Computed values

Formula  Symmetry  System  Method  Remark  Computed E_gap [eV]
Ga3Al2P2Sb3  I-4m2  +1.5% shear strain between [110] and [001]  mBJ  -  0.94
NpCo2  Fd-3m, No. 227  (001) biaxial strain, ε = +2.25%  MS-PBEl  doubtful  0.00
CaLaSe2  P4/mmm, No. 123  (001) biaxial strain, ε = +1.5%  DFT-LDA  -  0.00
HgZn3S2Se2  R3m, No. 160  -  PBEsol+D3(BJ)  doubtful: the gap is so narrow that the bands may be crossed or inverted  0.06
Fe2NiB3  R32, No. 155  constrained to the Fe2RuB3 lattice  r2SCAN meta-GGA  -  0.00
MnIr3  Pm-3m  -  r2SCAN meta-GGA  -  0.00
RbCeTe2  R-3m, No. 166  -  M05-2X  -  4.33
C2N2Te3  Pnma  at 0.5 GPa  GW (G₀W₀@r²SCAN)  -  2.93